DFT results

Calculations on Ag2 Co3 La8 (P2/m, No. 10) with DFT (r2SCAN) yield an avg. Bader vol. (La) of 29.0 Å³, an avg. Bader vol. (Co) of 26.7 Å³ and an avg. Bader vol. (Ag) of 38.5 Å³.